DFT results

Formula & Space group & Theory & Electron effective mass in the lightest direction [m0] & Heaviest principal electron mass [m0] & m*$_{DOS}$,e [m0] & Energy separation to the next conduction band at the CBM [eV] & Minimum CB to CB+1 separation ΔE$_{min}$ around the CBM [eV] & Hole effective mass in the lightest direction [m0] \\
\hline
BaZnSnS4 & I-4 & DFT-r2SCAN & 0.50 & 0.60 & 0.49 & 1.58 & 1.43 & 1.57 \\